Computed values

DFT-r2SCAN run on W2MnB2(111) surface [#127] finished: surface energy γ = 3.46 J m-2